{"formula": "PtSi₂ (100)", "sg": "Pnnm, orthorhombic", "case": "film thickness 11.3 Å", "xc": "HSE12+SOC", "remark": "doubtful: it includes the strain energy of another functional's geometry", "surface energy per unit area [J/m2]": 2.2}
{"formula": "Cs₃Rb₃Bi₂ (112̄0)", "sg": "P3m1, trigonal", "case": "film thickness 16.1 Å", "xc": "r²SCAN", "electron affinity [eV]": 2.0}
{"formula": "YAgSn", "case": "(101̄0) surface slab, ≈8 Å thick, Ag → Cd substitution at the outermost Ag sites", "xc": "GGA-PBEsol", "electronic DOS in a window of about ±0.2 eV centered on the Fermi energy [states/eV per atom]": 0.748}
{"formula": "Ta₂Nb₃VN₆", "sg": "P6̄m2, hexagonal", "case": "substitutional Sn on the Nb site (site 2 of 2), 1 out of 12", "xc": "r2SCAN+SOC", "electronic DOS in a window of about ±0.4 eV centered on the Fermi energy [states/eV per atom]": 0.267}